{"compound": "Sc₄AuAg₂Cd", "space_group": "R3̄m", "system": "+3% [0001] uniaxial strain", "method": "LDA (VWN)", "calculated Eg [eV]": 0.00}
{"compound": "Zn₂GeSnAs₄", "space_group": "I4̄2m", "method": "HSE", "calculated Eg [eV]": 0.42}